Computed values

r²SCAN predicts that Sr3In2O6 in I4/mmm (remark: has imaginary modes) has a most imaginary phonon frequency of -108 cm-1, a highest phonon frequency of 711 cm-1 and a highest longitudinal phonon frequency at gamma of 680 cm-1.

r2SCAN+rVV10 gives Mo3Se2Te4 in P3m1 (remark: has imaginary modes) a most imaginary phonon frequency of -9 cm-1 and a highest phonon frequency of 337 cm-1.